We ran HSE06 on Mn4AlFeCo2C8 [C2] (remark: doubtful) and found that its volume is 10.7 Å³ per atom.
When a Se atom occupying a F lattice site in hexagonal LaSF (lanthanum fluorosulfide) [No. 187] (1 in 18) is calculated with HSE06 (remark: doubtful: the run may have ended in a false, metastable or unconverged electronic or spin state), the calculated HOMO-LUMO gap is 0.000 eV.
When the (110) surface of Fe8Ir [I4/mmm] (12.1 Å film) is calculated with PBEsol, the N(E) within ~0.2 eV of E$_F$ is 1.039 states/eV per atom, the spin polarisation near the Fermi level is 7.04 % and the largest on-site spin moment is 2.793 μ_B.
We ran PBEsol on a (100) film of CaFeC (about 12 Å thick (on the ordered crystal's own axes), with Cd for the outermost Ca) and found that its avg. NN distance r$_{NN}$ is 2.181 angstrom, its distance between the outermost atomic planes is 10.31 angstrom and its distance from a substituted site to the nearest host atom in the film is 2.944 angstrom.
When a Sn atom occupying a Bi lattice site in tetragonal BiLi [No. 123] (1 in 16) is calculated with SCAN (remark: doubtful: it includes the strain energy of another functional's geometry), the substitution energy is 0.18 eV.
When the (110) surface of MgZrPd2 [P4/mmm] (9.1 Å film) is calculated with r2SCAN, the E$_{surf}$ is 1.28 J/m².
We ran PBEsol on a Si atom occupying an As lattice site in tetragonal AsPt$_5$Y [No. 123] (1 in 4) and found that its N(E) within ~0.4 eV of E$_F$ is 0.225 states/eV per atom.
We ran LDA on orthorhombic ZrTiO$_4$ (zirconium titanate) [No. 26] and found that its E$_{onset}$ (α = 10 μm⁻¹) is 3.340 eV, its reflectivity at 589 nm is 19.33 %, its refractive index at a wavelength of 589 nm is 2.569, its k (589 nm) is 0.000, its refractive index at a wavelength of 193 nm is 2.362 and its k (193 nm) is 1.246. Measurements on ZrTiO4 (Pbcn) find a refractive index of 2.2 (film, at 500 nm).